Within DFT (LDA), AgCdScSe3 in Cm, no. 8 is found to have an electron band mass of 0.24 m_0.
BaSr3Hf4O12 in P4/mmm, no. 123 was studied in DFT-PBEsol, where its electron band mass equals 0.47 m_0.
Within TASK, Te2As2S in R-3m, no. 166 is found to have an electron band mass of 0.13 m_0.
MgZn7S4Se4 in P3m1, no. 156 was studied in DFT-PBEsol, where its electron band mass equals 0.14 m_0.
K2PbCl6 (potassium hexachloroplumbate) in P-3m1, no. 164 was studied in DFT-PBEsol, where its electron band mass equals 0.46 m_0.
Within vdW-DF-cx, RbCN in Pmmn, no. 59 is found to have an electron band mass of 1.16 m_0.
BeZnSnSiAs4 in I-4, no. 82 was studied in r²SCAN+D3(BJ), where its electron band mass equals 0.29 m_0.
Na3InP2O8 in C2/m was studied in DFT-PBEsol, where its electron band mass equals 0.51 m_0.
Sn2F3Br in Cmcm, no. 63 was studied in DFT-r2SCAN, where its electron band mass equals 0.49 m_0.
Within DFT-r2SCAN, SrCdSn2O6 in R3, no. 146 is found to have an electron band mass of 0.24 m_0.
Within r²SCAN+rVV10, InAsO4 (indium arsenate) in Cmcm, no. 63 is found to have an electron band mass of 0.30 m_0.
Within LAK, RaAl2Br6 in R3, no. 146 is found to have an electron band mass of 1.51 m_0.
Li2SiSe3 in Imm2, no. 44 was studied in DFT-r2SCAN, where its electron band mass equals 0.40 m_0.
Cs3Au2Br in Immm, no. 71 was studied in DFT (LDA), where its electron band mass equals 0.45 m_0.
Within PBEsol+D3(BJ), Cs2BaCl4 in I4/mmm is found to have an electron band mass of 0.44 m_0.
CsLiGa2S4 in I-4, no. 82 was studied in DFT-PBEsol, where its electron band mass equals 0.34 m_0.
In2Te5 (diindium pentatelluride) in I4/m, no. 87 was studied in MGGAC, where its electron band mass equals 0.36 m_0.
Cs2RbKI4 in Cmmm, no. 65 was studied in r²SCAN+D4, where its electron band mass equals 0.36 m_0.
Cd2HgZn2S5 in R3m, no. 160 was studied in GAM, where its electron band mass equals 0.14 m_0.
Within DFT-r2SCAN, FrLiMgTeSe in C222_1, no. 20 is found to have an electron band mass of 0.22 m_0.
Within DFT (LDA), GaY2ScN4 in Cm, no. 8 is found to have an electron band mass of 0.28 m_0.
BaRaPd2O6 in P3m1, no. 156 was studied in DFT-PBEsol, where its electron band mass equals 1.51 m_0.
Within HSE06+D3(BJ), Hg3Sb2BrCl in P1, no. 1 is found to have an electron band mass of 0.12 m_0.
Pb3GeSn2S2Se4 in Amm2, no. 38 was studied in mBJ, where its electron band mass equals 0.43 m_0.
Na2SiSeO6 in R3, no. 146 was studied in r²SCAN+D3(BJ), where its electron band mass equals 0.68 m_0.
Within DFT-PBEsol, Ca2MgTe3 in Cc, no. 9 is found to have an electron band mass of 0.26 m_0.
Sn2Ge3Se2TeS2 in Cm was studied in DFT (LDA) (remark: doubtful: the gap is so narrow that the bands may be inverted), where its electron band mass equals 0.16 m_0.
Within DFT-PBEsol, KRhTe2 in P-3m1 is found to have an electron band mass of 0.24 m_0.
Within AM05, ScAuO2 in P6_3/mmc, no. 194 (+1% biaxial strain in the (0001) plane, other dimensions held) is found to have an electron band mass of 0.59 m_0.
In3AlS6 in R3 was studied in HSE12s+SOC, where its electron band mass equals 0.14 m_0.
Cu4HfTe4 in I-42m, no. 121 was studied in DFT-r2SCAN, where its electron band mass equals 0.63 m_0.
Within HISS, GeSn3Te3Se in Amm2, no. 38 is found to have an electron band mass of 0.13 m_0.